Simulation summary

compound, space group, functional, result
argyrodite-type Ag8S6Si, Pna21, DFT (r2SCAN), stiffness matrix element C44 16.3 GPa; stiffness matrix element C55 16.3 GPa; stiffness matrix element C66 8.9 GPa
C12H20N12Na2NiO18, P-1, r2SCAN+rVV10, stiffness matrix element C45 -8.4 GPa; stiffness matrix element C46 5.0 GPa; stiffness matrix element C56 -6.0 GPa